Computed values

We ran r2SCAN+rVV10 with HSE06 band edges on F-43m BN(100) on P4mm BaTiO3(100) and found that its VBO (BN − BaTiO3) is 1.42 eV and its CBO (BN − BaTiO3) is 3.93 eV.
We ran DFT (r2SCAN) on largely disordered Y3Hf on amorphous HfO2, with 4.5 interfacial O atoms per nm² (remark: a learned potential made the glass; this method failed its lab check) and found that its effective work function is 3.387 eV.
We ran r2SCAN+rVV10 on P42/mmc PtS(101) grown on P41212 SiO2(001) and found that its minimum interfacial distance is 2.19 Å.
When Pm-3m SrHg(110) grown on Fd-3m CoAl2O4(110) is calculated with r2SCAN+rVV10, the minimum interfacial distance is 2.28 Å and the interface dipole is -1.70 eV.
We ran r2SCAN+rVV10 with HSE06 band edges on a Fm-3m Pt(111) contact to P312 SrGeTeO6(0001) (remark: this method failed a lab check: a barrier's change between two metals on one substrate) and found that its Schottky barrier to the conduction band is 4.10 eV and its Schottky barrier to the valence band is 1.15 eV.
We ran r2SCAN+rVV10 with HSE06 band edges on Pnma YCrO3(100)/F-43m InP(110) and found that its VBO (YCrO3 − InP) is -0.90 eV and its CBO (YCrO3 − InP) is 2.16 eV.
When Fm-3m SnTe(100) grown on F-43m InP(110) is calculated with r2SCAN+rVV10, the work of separation per unit area is 0.50 J/m2, the minimum interfacial distance is 2.65 Å and the interface dipole is -0.18 eV.
We ran DFT (r2SCAN) on crystalline Mg3Zr on amorphous Al2O3, with 7 interfacial O atoms per nm² (remark: a learned potential made the glass) and found that its work function of the separated electrode is 3.465 eV and its unrelaxed W_sep is 2.925 J/m2.
We ran hybrid DFT (HSE06) on La_Ti substitutional defect at the Si0.5Ge0.5(001)/C49-TiSi2(010) interface (1.62 × 10¹⁴ atoms per square centimeter) (remark: a lone dopant may differ; an idealized interface; the same calculation in r2SCAN failed its lab check) and found that its ΔE(X_Ti, layer 2 of C49-TiSi2), referenced to the main interface site is 0.00 eV and its impurity energy on the titanium sublattice deep inside C49-TiSi2, measured from the main interface site is 3.40 eV.
We ran DFT (r2SCAN) on largely disordered AlNi on amorphous ZrO2 with 4.5 O/nm² between them (remark: a learned potential made the glass) and found that its work function of the separated electrode is 5.108 eV.
We ran r2SCAN+rVV10 with HSE06 band edges on 1L-ZrSSe/1L-WSe2 and found that its CBO (ZrSSe − WSe2) is -1.368 eV.
When F-43m BP(100)/Fm-3m BaS(100) is calculated with r2SCAN+rVV10 with HSE06 band edges, the VBO (BP − BaS) is 2.09 eV and the CBO (BP − BaS) is 0.97 eV.